Computed values

formula & space group & method & remark & density of states within about 0.4 eV of the Fermi level [states/eV per atom] \\
\hline
SrPtSi & P213 & DFT-PBEsol & - & 0.253 \\
MoNbSSe$_{3}$ & P3m1 & r2SCAN+D3(BJ) & doubtful & 0.360 \\